Simulation summary

Within DFT-r2SCAN, V3Nb3Si2 (R32) (remark: doubtful: it includes the strain energy of another functional's geometry) is found to have a heat of formation of -0.38 eV per atom.
Fe2CoNi (P4/mmm) (+1% biaxial strain in the (100) plane, other dimensions held) was studied in DFT-PBEsol, where its mean nearest-neighbour distance equals 2.442 angstrom, its shortest Co nearest-neighbour distance equals 2.440 angstrom and its longest Co–neighbour distance in the first coordination sphere equals 2.904 angstrom.
B2NSb (Cmm2, orthorhombic) was studied in rSCAN, where its DOS within ~0.2 eV of EF equals 0.221 states/eV per atom and its average band velocity magnitude at EF equals 6.884 10⁵ m/s.
Sc3NSe3 (P-62m, hexagonal) (uniaxial strain ∥ [11-20]: -1.5%) was studied in DFT (LDA), where its calculated bandgap energy equals 0.00 eV.
Within PET-OMat-S (machine-learned potential), Y2CoZn4Pb4 (Pmm2, orthorhombic) is found to have a volume per atom of 22.4 Å3/atom.
HfSnGe2O8 (Cmm2, orthorhombic) was studied in DFT-PBEsol, where its polycrystalline shear wave velocity equals 3.895 km s⁻¹ and its Debye temperature derived from elastic moduli equals 583.8 K.
Within DFT (LDA), CoNi2Pd (Cmmm) is found to have a magnetization M of 0.85 μB per atom.
Within GFN1-xTB (tight binding), wurtzite AlAs is found to have an arithmetic mean of the Voigt and Reuss shear moduli of 27.42 GPa, a Young's modulus (Voigt–Reuss–Hill average) of 72.39 GPa, an elastic constant C11 of 106.0 GPa, an elastic constant C12 of 54.07 GPa, an elastic constant C13 of 37.43 GPa and an elastic constant C33 of 134.2 GPa. When AlAs (F-43m) is measured, the shear modulus is 42.4 GPa and the Young's modulus is 116 GPa.
Within DFT-PBEsol, PbSi3 (P-4m2, tetragonal) (in the SnSi3 lattice) is found to have a mean nearest-neighbour distance of 2.421 angstrom and an average Pb-site bond length (4 nearest neighbors) of 2.585 angstrom.
Within MACE-MPA-0+D3(BJ) (machine-learned potential), InGa4P3As2 (R3m, rhombohedral) (-1% biaxial strain parallel to (10-10)) is found to have a strain energy per atom of 1.983 meV per atom and an average of the two in-plane principal stresses (tension taken as positive) of -1.429 GPa.
Within DFT-PBE, GeSi3 (Pmm2, orthorhombic) (at 2 GPa) is found to have a calculated bandgap energy of 0.43 eV.
Within rSCAN, HfSi5C5Sn (P3m1, trigonal) (remark: doubtful) is found to have a DOS within ~0.4 eV of EF of 0.176 states/eV per atom.
NbVO4 (Cmmm, orthorhombic) was studied in DFT-PBE, where its DOS within ~0.2 eV of EF equals 0.558 states/eV per atom, its spin polarization around the Fermi energy equals 84.37 % and its largest atomic spin magnetic moment equals 1.598 μB.
Within rigid-ion Morse (force field), BaSrZr2O6 (R3m, rhombohedral) (remark: doubtful; without LO-TO splitting) is found to have a highest-frequency Γ mode without LO–TO splitting of 956 cm^-1.
Within DFT-PBEsol, olivine LiFeAsO4 (Pnma) is found to have a largest atomic spin magnetic moment of 3.346 μB.
Within GLLB-SC, PbCdTe2 (I4/mcm, tetragonal) is found to have a calculated bandgap energy of 0.77 eV.
Within DFT-r2SCAN, a sheet of HfPtS2Se2 (+0.8% biaxial strain in its plane) (remark: doubtful) is found to have a valence band maximum below the vacuum level of 6.11 eV.
ZrHf2NbN4 (Cmmm, orthorhombic) (uniaxial strain ∥ [010]: +1.2%) was studied in DFT-PBE, where its volume per atom equals 11.6 Å3/atom.
Within DFT-PBEsol, CdCrMnO4 (C2/c, monoclinic) ([100], [010] shear strain component = +5.4%) is found to have a magnetization M of 0.00 μB per atom.
Within DFT-PBEsol, CdZn2Te3 (I-4m2) (+1.5% shear strain between [001] and [110]) is found to have a calculated Eg (direct) of 0.922 eV.
Within DFT-PBEsol, CsTlBrF2 (Imm2, orthorhombic) is found to have a calculated Eg (direct) of 2.433 eV.
W6Ag (Fmmm, orthorhombic) was studied in PET-OMAD-S (machine-learned potential), where its volume per atom equals 15.8 Å3/atom.
PbBe3O4 (P-62c, hexagonal) was studied in DFT-PBEsol (remark: doubtful), where its hole effective mass mh* harmonically averaged over directions equals 2.101 m₀.
Within revPBE, CoNiCu (I4mm) is found to have a calculated bandgap energy of 0.00 eV.